Computed values

| Formula | Space group | Functional | Result |
|---|---|---|---|
| ZnAl2GeN4 | Pmn2_1, orthorhombic | r2SCAN+rVV10 | D_calc 4.76 g cm⁻³; energy relative to competing phases -3 meV/atom; cohesive energy 5.09 eV/atom |
| Sr5Sn2P6 | Pbam, orthorhombic | r2SCAN+rVV10 | D_calc 4.11 g cm⁻³; energy relative to competing phases -5 meV/atom; cohesive energy 3.97 eV/atom |
| ordered Mg2In2.5Ga0.5 | P-1, triclinic | r2SCAN meta-GGA | D_calc 5.46 g cm⁻³; energy relative to competing phases 40 meV/atom; cohesive energy 2.26 eV/atom; DOS at the Fermi level 0.37 per eV per atom |
| ScTiB4 | P6/mmm, hexagonal | r2SCAN+rVV10 | D_calc 4.09 g cm⁻³; energy relative to competing phases 2 meV/atom; cohesive energy 6.75 eV/atom; DOS at the Fermi level 0.24 per eV per atom |
| BiZr4Te3 | Pmmn, orthorhombic | r2SCAN meta-GGA | D_calc 7.41 g cm⁻³; energy relative to competing phases 13 meV/atom; cohesive energy 4.87 eV/atom; DOS at the Fermi level 0.59 per eV per atom |
| In2Ga4O9 | C2/m, monoclinic | r2SCAN meta-GGA | D_calc 6.15 g cm⁻³; energy relative to competing phases 9 meV/atom; cohesive energy 4.75 eV/atom |
| NaPrPb | P6_3/mmc, hexagonal | r2SCAN meta-GGA | D_calc 6.81 g cm⁻³; energy relative to competing phases -40 meV/atom; DOS at the Fermi level 0.10 per eV per atom |
| Ho3PS2 | Immm, orthorhombic | r2SCAN meta-GGA | D_calc 7.73 g cm⁻³; energy relative to competing phases -3 meV/atom; DOS at the Fermi level 0.33 per eV per atom |